DFT results

formula  symmetry  theory  remark  result
La₂IrGe₃  No. 69  DFT-r2SCAN  -  volume per atom 23.0 Å³ per atom
CaBi₄S₇  No. 8  GW (G0W0 from r2SCAN)  -  calculated E_g (direct) 1.73 eV; QP weight at the VBM 0.75; renormalisation factor Z at the conduction-band minimum 0.79; calculated E_g (with SOC) 1.05 eV; calculated spin-orbit-corrected direct band-gap energy 1.10 eV
MoMn₄Zn  No. 216  DFT-r2SCAN  -  heat of formation 0.19 eV atom⁻¹
Sn₄BiSb₃  No. 221  r2SCAN+rVV10  -  heat of formation 0.02 eV atom⁻¹
Ti₂Co₂Sn  No. 166  DFT-r2SCAN  -  d_NN(Co–Co) 2.53 Å; shortest Ti–Co distance 2.56 Å; shortest Co–Sn distance 2.68 Å
LaPtAuSi₂  No. 129  DFT-r2SCAN  -  11 component of the elastic stiffness tensor in Voigt notation 226 GPa; 12 component of the elastic stiffness tensor in Voigt notation 76.7 GPa; 13 component of the elastic stiffness tensor in Voigt notation 104 GPa; 33 component of the elastic stiffness tensor in Voigt notation 218 GPa; 44 component of the elastic stiffness tensor in Voigt notation 76.2 GPa; 66 component of the elastic stiffness tensor in Voigt notation 47.5 GPa
Ba₂Ru₃B₅  No. 5  DFT-r2SCAN  -  plasma energy 2.55 eV; rms band velocity at the Fermi level 3.43 ×10⁵ m/s; electrical resistivity times electron MFP 27.7 ×10⁻¹⁶ Ω m²; ω_p,min 1.78 eV; ω_p,max 3.06 eV; ρλ product along the best axis 19.6 ×10⁻¹⁶ Ω m²
SrHfSi₂O₇  No. 5  DFT-r2SCAN  -  44 component of the elastic stiffness tensor in Voigt notation 92.2 GPa; 55 component of the elastic stiffness tensor in Voigt notation 98.1 GPa; 66 component of the elastic stiffness tensor in Voigt notation 55.0 GPa; 15 component of the elastic stiffness tensor in Voigt notation -13.5 GPa; 25 component of the elastic stiffness tensor in Voigt notation 47.1 GPa; 35 component of the elastic stiffness tensor in Voigt notation 22.6 GPa
Zr₂Mo₂C₃  No. 12  DFT-r2SCAN  -  4d-projected local density of states at the Fermi level per eV per zirconium atom 0.39; 4d-projected local density of states at the Fermi level per eV per molybdenum atom 0.84; 2p-projected local density of states at the Fermi level per eV per carbon atom 0.14
SrAuAl₃  No. 107  DFT-r2SCAN  -  unscreened Drude plasma energy 5.46 eV; unscreened plasma energy (minimum over polarisation directions) 5.34 eV; lowest plasmon energy 12.64 eV; localized surface plasmon resonance quality factor −ε_1/ε_2 at 633 nm 0.29; opaque-surface solar absorptance α_sol 38 %; light transmittance τ_v of a 10 nm layer 26 %
NaTa(BO₃)₂  No. 148  DFT-r2SCAN  -  heat of formation -2.74 eV atom⁻¹
Y₅Pd₄Pt  No. 123  DFT-r2SCAN  -  width of the photon-energy range with hyperbolic dispersion 0.00 eV; interband ε_2 averaged over 800–2500 nm 6.2
K3Na(SeO4)2  C2/c  DFT-r2SCAN  -  compression modulus 34 GPa
Zn₃ScGaO₆  No. 160  DFT-r2SCAN  -  energy above hull (E_hull) 24 meV per atom; cohesive energy 4.81 eV atom⁻¹; mass density 5.35 g/cm^3
Nb₄As₃  No. 63  DFT-r2SCAN  -  ε″ (interband, 3 eV) 15; ε″ (interband, 5 eV) 12
Cs₃Np₃SnSe₈  No. 166  r2SCAN+rVV10  -  volume per atom 34.9 Å³ per atom
La₂AgAu₃  No. 44  DFT-r2SCAN  -  unscreened Drude plasma energy 3.63 eV; unscreened plasma energy (minimum over polarisation directions) 3.33 eV; lowest plasmon energy 10.34 eV; localized surface plasmon resonance quality factor −ε_1/ε_2 at 633 nm 0.28; opaque-surface solar absorptance α_sol 41 %; light transmittance τ_v of a 10 nm layer 36 %
ordered Hf₀.₅Ti₀.₅W₇  No. 65  DFT-r2SCAN  -  N(E_F) including spin-orbit coupling 0.37 per eV per atom; E_coh with spin-orbit coupling 7.32 eV atom⁻¹
RbPbMn₂Br₈  No. 147  r2SCAN+U+rVV10  -  volume per atom 33.0 Å³ per atom
RbYHgTe₃  No. 63  r2SCAN+rVV10  -  volume per atom 34.9 Å³ per atom
BaCu₂GaAl₂  No. 63  DFT-r2SCAN  -  electric field gradient (EFG) V_zz at barium nuclei -10.2 ×10²¹ V/m²; electric field gradient asymmetry η at the barium nucleus 0.02; Ba quadrupolar coupling constant C_Q (absolute value) 58.5 MHz; highest Ba NQR frequency 29.2 MHz; electric field gradient (EFG) V_zz at copper nuclei -1.66 ×10²¹ V/m²; electric field gradient asymmetry η at the copper nucleus 0.54
Na₂Ca₂F₇  No. 115  DFT-r2SCAN  -  ΔE to VB top of opposite spin 0.02 eV
Li₂MgPd₃O₈  No. 166  DFT-r2SCAN  -  avg. Bader vol. (Li) 3.3 Å^3; avg. Bader vol. (Mg) 4.5 Å^3; avg. Bader vol. (Pd) 11.0 Å^3; avg. Bader vol. (O) 13.5 Å^3
DyAsO4  I41/amd  DFT-HSE06  4f levels left out  calculated E_g (direct) 6.08 eV
C₁₄H₈N₂O₂  No. 14  r2SCAN+rVV10 shifted to the HSE06 gap  -  lowest photon energy with direct absorption coefficient α_dir ≥ 1 μm⁻¹ 3.50 eV; calculated excess of the optical onset over the energy gap 0.21 eV; lowest photon energy with direct absorption coefficient α_dir ≥ 10 μm⁻¹ 3.50 eV; α_direct at λ = 589 nm 0.00 per μm; maximum theoretical PV efficiency for a 0.5-micrometer-thick absorber (direct absorption only) 1.2 %
PdAu₂Zn  No. 139  DFT-r2SCAN  -  plasma energy 7.11 eV; rms band velocity at the Fermi level 10.9 ×10⁵ m/s; electrical resistivity times electron MFP 10.9 ×10⁻¹⁶ Ω m²; ω_p,min 6.59 eV; ω_p,max 8.05 eV; ρλ product along the best axis 8.51 ×10⁻¹⁶ Ω m²
Lu₆Mn₂₃  No. 225  DFT-r2SCAN  -  5d-projected local density of states at the Fermi level per eV per lutetium atom 0.54; 4f-projected local density of states at the Fermi level per eV per lutetium atom 0.001; 3d-projected local density of states at the Fermi level per eV per manganese atom 0.31
CuGaBrCl3  P1  r2SCAN+rVV10 shifted to the HSE06 gap  -  RI (long-wavelength limit) 1.84; ε_∞ 3.38; index of refraction n for 589 nm light 1.88; long-wavelength birefringence 0.047; Δn at 589 nm 0.054; Abbe number 30
dilithium cuprate (Li₂CuO₂)  No. 71  DFT-r2SCAN  -  effective mass of electrons 5.40 m_e
magnesium thiochromite (MgCr₂S₄)  No. 164  r2SCAN+rVV10  -  basal-plane hole effective mass 1.5 m_e; c-axis hole mass m_h,c 2.8 m_e
Ra2NiPoO6  R-3m  r2SCAN+U  -  energy above hull (E_hull) 0.0 meV per atom; mass density 8.79 g/cm^3; energy of formation including the spin-orbit interaction -1.834 eV atom⁻¹
ScHfPdCu  No. 216  DFT-r2SCAN  -  ε″ (interband, 3 eV) 5.6; ε″ (interband, 5 eV) 9.2